Compound, Theory, Remark, n-type Schottky barrier [eV], p-type Schottky barrier [eV]
Ru₂B₃/4H-SiC(0001̄) interface, r2SCAN with HSE06 band edges, this method failed its lab check, 1.09, 2.05